When an O atom (bonded to 1 In, 1 Ga and 1 Zn; 3.48 Å from the defect) at interstitial H (charge -1; as a hydroxyl; nearest metals Ga at 2.5 Å, Ga at 2.7 Å, In at 2.7 Å, Ga at 3.3 Å and Zn at 3.3 Å) in low-density a-InGaZnO4 (ρ = 5.24 g/cm³) is calculated with DFT-r2SCAN (remark: not checked against measurements; a learned potential made the glass; metals trap two of the electrons, and in HSE06 such forms are almost never as stable as charge +1; includes a lasting rearrangement of the glass; without the cell's charged background, about 0.2 eV higher per unit of positive charge; with the core hole its sign may differ), the initial-state O 1s core-level binding energy shift relative to the O average in the defect-free film is -0.16 eV and the initial-state contribution to the O 1s binding energy shift, referenced to the same atom with no defect present is 0.09 eV. We ran r2SCAN+rVV10 on AsH3 adsorbed on bare β-Ga2O3(010) (coverage 0.73 per nm², reacted: split into AsH2 (on Ga) and H (on O), 1 As-H bond opened) (remark: not checked against measurements; the surface is metastable, as it has a lower form; other products may be lower) and found that its reactive adsorption energy from the gas (negative if exothermic) is -2.36 eV. When tricarbonyl(2,3-dimethylbutadiene)ruthenium adsorbed on SiOCH, modeled as methylated amorphous SiO2 with 2.8 Si-CH3 and 1.4 OH per nm² (lateral cell area 1.45 nm², under 10 Pa of gas) is calculated with transition-state theory on HSE06-D3(BJ)//r2SCAN+rVV10 (remark: not checked against measurements; one patch of a glass that a learned potential made; the slab may have a lower form), the log10 of the equilibrium fractional coverage of the molecular (non-dissociated) precursor state at 250 °C, ignoring its reactions is -8.2. When tetrakis(dimethylamido)hafnium adsorbed on a full inhibitor layer of butylphosphonic acid (bound by BuPO3H2 + OH* → PC4H10O3* + H2O; 4.5 per nm²) on hydroxylated (-111) surface of monoclinic ZrO2, with 4.5 bridging OH groups per nm² (lateral cell area 1.33 nm², under 10 Pa of gas) is calculated with transition-state theory on HSE06-D3(BJ)//r2SCAN+rVV10 (remark: not checked against measurements; the reference layer relaxed to a lower form; with estimated vibrations), the log10 of the equilibrium fractional coverage of the molecular (non-dissociated) precursor state at 250 °C, ignoring its reactions is -9.0. When a single Cu adatom on free-standing monolayer h-BN containing a B monovacancy with its 3 edge atoms substituted by O (as adsorbed) is calculated with r2SCAN+rVV10, the Bader charge on the Cu atom is 0.04 e, the local magnetic moment on the Cu atom from Hirshfeld partitioning is 0.79 μB, the spin moment of the whole cell (N↑ − N↓) is 1 μB and the d_min(Cu–O) is 2.33 angstrom. When an O atom (bonded to 3 In; 3.50 Å from the defect) at interstitial H (charge +1; as a hydroxyl; nearest metals In at 2.7 Å, In at 2.7 Å, In at 2.7 Å, In at 2.8 Å and In at 2.9 Å) in amorphous In2O3 (a-In2O3) is calculated with HSE06 on r2SCAN geometries (remark: such values missed their lab check; a learned potential made the glass), the nuclear quadrupole coupling constant C_Q of ¹⁷O is 3.65 MHz. We ran scalar-relativistic CCSD(T) on the isolated neutral In–Ba diatomic system (lowest state found, impact parameter b = 0, vs. Ecm) (remark: not checked against measurements) and found that its r_min(E = 1000 eV) is 0.741 angstrom and its r_min(E = 3000 eV) is 0.533 angstrom. When an N atom (bonded to N and C, and to Rh of the surface) of intact adsorbed benzotriazole on pristine Rh(111) (θ = 1.01 nm⁻²) is calculated with PBEsol ΔSCF on r2SCAN+rVV10 geometries (remark: its lab check passed, but had no case like this), the N 1s XPS peak position on a Fermi-referenced binding-energy scale calibrated with one measured line is 398.76 eV. When the reaction Si2H6(g) → SiH3* + SiH3* (dissociative adsorption) at the two atoms of the upper terrace's last dimer (bare Si and bare Si) on otherwise H-terminated Si(001)-(2×1) with rebonded SB steps (4.73 nm² surface cell) is calculated with transition-state theory on HSE06-D3(BJ)//r2SCAN+rVV10 (remark: r2SCAN+rVV10 missed its lab check on barriers), the common logarithm of the rate constant in s⁻¹ for the adsorbed reactant to cross the barrier at 800 °C is 10.0 and the common logarithm of the rate constant in s⁻¹ for the adsorbed reactant to cross the barrier at 1000 °C is 10.4. We ran DFT-r2SCAN on an O atom (bonded to 3 In and 1 Ga; 3.33 Å from the defect) at interstitial H (charge +1; as a hydroxyl; nearest metals Ga at 2.5 Å, In at 2.6 Å, In at 2.6 Å, Zn at 2.8 Å and In at 2.9 Å) in In-Ga-Zn oxide (amorphous, 2:1:1 metal atomic ratio) (remark: not checked against measurements; a learned potential made the glass; without the cell's charged background, about 0.2 eV higher per unit of positive charge; with the core hole its sign may differ) and found that its initial-state O 1s core-level binding energy shift relative to the O average in the defect-free film is 0.20 eV and its initial-state contribution to the O 1s binding energy shift, referenced to the same atom with no defect present is 0.51 eV. When hydrogen interstitial (H_i) in a-In-Ga-Zn-O with In:Ga:Zn = 3:1:2 (model 2 (168 atoms/cell), Fermi level at EC, reservoir ½H2) is calculated with DD-PBE0 (remark: a learned potential made the glass; not checked against measurements), the min. E_f over sites (charge state +1) is -1.15 eV and the defect formation energy at the lowest-energy site (q = -1, only the hydride counted for q = -1) is 0.24 eV. When the reaction Ru(dmbd)(CO)3 → Ru(dmbd)(CO)2* + CO (Ru(dmbd)(CO)3 = tricarbonyl(2,3-dimethylbutadiene)ruthenium) at a full inhibitor layer of butanal (bound by butanal → C4H8O*; 0.9 per nm²) on amorphous Si3N4 with 4.3×10¹⁴ cm⁻² NH2 and 4.3×10¹⁴ cm⁻² NH (lateral cell area 1.16 nm², under 10 Pa of gas) is calculated with transition-state theory on rev-vdW-DF2//r2SCAN+rVV10 (remark: not checked against measurements; from a constrained structure, not a true saddle; its edge-sharing tetrahedra may be unusually reactive; one patch of a glass that a learned potential made; the constraint may raise the top; the slab has a lower form; the true top may be higher; with estimated vibrations), the Arrhenius parameter Ea for the rate constant from the adsorbed state at 250 °C is 1.97 eV, the log10 of the first-order rate constant for reaction of the adsorbed species, in s⁻¹, at 250 °C is -4.8 and the log10 of the reactive sticking probability at 250 °C is -17.8.